DFT results

crystal, system, functional, remark, result
α-AlF3, Mg interstitial defect, r2SCAN, the guest may have taken a host atom's site, nearest-neighbor Mg-F distance (charge state 0) 1.87 Å
cubic CaF2, Mg interstitial defect, HSE06, this charge state isn't settled, nearest-neighbor Mg-F distance (charge state -2) 2.06 Å